CoPt2 in C2/m
functional: HSE06
net magnetic moment μ: 0.98 μB per atom

PrScPt2Zn in F222
functional: PBEsol
net magnetic moment μ: 0.49 μB per atom

CrCoNi2 in P4/mmm
functional: r²SCAN+SOC
net magnetic moment μ: 0.98 μB per atom

HfSc2Mn3Ge3 in Amm2
functional: TPSS
net magnetic moment μ: 0.87 μB per atom

LuScTi4Co6 in I4/mmm, pressurized to 7.5 GPa
functional: LDA (VWN)
net magnetic moment μ: 0.00 μB per atom

CoPd3 in P4/mmm, (001) biaxial strain, ε = +1%
functional: PBEsol+SOC
net magnetic moment μ: 0.73 μB per atom
measured: unstrained CoPd3 (phase not stated): saturation moment per atom = 0.84 μB

Sc4NbV3Si4 in I-42m
functional: PBEsol+SOC
remark: doubtful: the run may have ended in a false, metastable or unconverged electronic or spin state
net magnetic moment μ: 0.02 μB per atom

Pt3Ni2 in C2/m
functional: PBEsol
net magnetic moment μ: 0.43 μB per atom

In3V2NiSe6 in P-62m
functional: r²SCAN+SOC
net magnetic moment μ: 0.30 μB per atom

Mg3NiO4 in Pm-3m, +1.5% [110] uniaxial strain
functional: LDA
net magnetic moment μ: 0.00 μB per atom

Cd2MnI5Cl in Cm
functional: LDA+U
net magnetic moment μ: 0.56 μB per atom

Fe2PtPd in P4/mmm, (001) biaxial strain, ε = +2.4%
functional: HLE17
net magnetic moment μ: 1.73 μB per atom